Simulation summary

monoclinic CdInGaSe₂Te₂ (C2) was studied in LDA, where its V/N equals 29 Å³/atom.